First-principles data

Formula & Symmetry & Case & Method & Result \\
\hline
LaTh & Pm-3m, cubic & - & r²SCAN+SOC & calculated band gap 0.00 eV \\
cesium tetrabromopalladate(II) & P4/mmm, tetragonal & - & HSE06@PBE & calculated min. direct gap 2.869 eV \\
MoW & Ama2, orthorhombic & ε_biax = +3.6% in the (010) plane & EAM (force field) & volume per atom 17.2 Å^3/atom \\
platinum ditelluride & Pa-3, cubic & - & DFT-PBE & arithmetic mean of the Voigt and Reuss shear moduli 30.08 GPa; VRH Young's modulus 81.34 GPa; elastic modulus C11 131.9 GPa; elastic modulus C12 71.76 GPa; elastic modulus C44 30.08 GPa; Poisson's ratio (Hill) 0.352 \\